DFT results

Crystal  Symmetry  Case  Theory  Remark  Result  observed
C11b NbSi$_2$  -  neutral Si vacancy (V$_\text{Si}$), 27-atom simulation cell  PBEsol  -  DOS near E$_F$ (about ±0.4 eV) 0.424 states/eV per atom  -
PbSnSeTe  R3m  (11-20) surface, 8.8 Å film  SCAN  doubtful: it includes the strain energy of another functional's geometry  E$_{surf}$ 0.2 J/m^2  -
Bi$_2$O$_2$Se (101)  I4/mmm  3.7 Å thick film  optB88-vdW  -  conduction band minimum below the vacuum level 3.5 eV  -
nickeline (NiAs)  -  -  r²SCAN  -  cell length a 3.602 Å; cell length c 5.009 Å; ρ 7.883 g/cm^3; average nearest-neighbor distance ⟨d$_{NN}$⟩ 2.428 Å; shortest interatomic distance 2.428 Å  a = 3.6, c = 5 Å (NiAs type), density = 7.77 g/cm³ (hexagonal, 298 K)